First-principles data

Crystal & Space group & Case & Method & Electron affinity [eV] \\
\hline
orthorhombic SrAl2S4 (strontium aluminum sulfide) & Fddd & (010)-oriented surface, terminated by S over Al, from the bulk band edges & r2SCAN & 3.15 \\
orthorhombic CdC10N2H8I2 (021) & Cmmm & terminated by 4 H over C4I, from the bulk band edges & r²SCAN+rVV10 & 4.08 \\